Formula; Symmetry; Theory; Electronic permittivity; Lowest optical vibration at Γ [cm⁻¹]; Highest vibration at Γ, with the longitudinal shift [cm⁻¹]
body-centered cubic Ag3PO4; -; r2SCAN meta-GGA; 4.10; -30; 1008
CaPbZr2O6; Pmc21; r2SCANh; 4.71; 58; 789
ZnNi9O10; P-1; HSE06 hybrid DFT; 5.01; 154; 589